First-principles data

Task: estimate the ωB97X-D3(BJ) result for the gas-phase addition WOF4 + SiCl(CH3)3 → W(Si(CH3)3(O))ClF4.
Answer: Hirshfeld (stockholder) charge of tungsten in the product 0.89 e and Hirshfeld (stockholder) charge of silicon in the product 0.47 e